Cs₂PdBi₂ (Cmcm, orthorhombic) by r2SCAN+rVV10 -> c-axis hole effective mass 0.89 m_e, effective hole mass parallel to a 2.3 m_e, hole effective mass along the b axis 3.8 m_e
CrPd₆Bi (P4/mmm, tetragonal) by r2SCAN -> EFG Vzz (Cr) -0.47 ×10²¹ V/m², asymmetry parameter η of the Cr EFG tensor 0.00, magnitude of CQ(Cr) 1.71 MHz, frequency of the uppermost Cr NQR line 0.853 MHz, EFG Vzz (Bi) 2.62 ×10²¹ V/m², asymmetry parameter η of the Bi EFG tensor 0.00
CeRu₂Ge₂ (I4/mmm, tetragonal) by r2SCAN -> heat of formation -0.72 eV atom⁻¹
Ta₂PtS₆ (C2/m, monoclinic) by HSE06 -> calculated band gap 0.00 eV
InZrS₂ (P3m1, trigonal) by r2SCAN+rVV10 -> reflectance at 450 nm 44 %, reflectance at 550 nm 31 %, reflectance at 633 nm 32 %, reflectance at 650 nm 32 %
RbUReO₆ (Imm2, orthorhombic) by r2SCAN+U -> electron effective mass for density of states calculations 2.3 m_e, effective density of states for electrons at T = 300 K 9e+19 per cm³, energy of the next same-spin conduction band above the lowest conduction band 0.02 eV, effective mass (holes) 0.94 m_e, m*_DOS,h 3.2 m_e, Nv at 300 K 1.5e+20 per cm³
Ca₈Pt₂Au₃ (Cmmm, orthorhombic) by r2SCAN -> Ca–Pt nearest-neighbor distance 3.03 angstrom, Ca–Au nearest-neighbor distance 3.08 angstrom
InCrWO₆ (P3̄1c, trigonal) by r2SCAN+U -> ab-plane effective electron mass 1.1 m_e, me* along c 1.6 m_e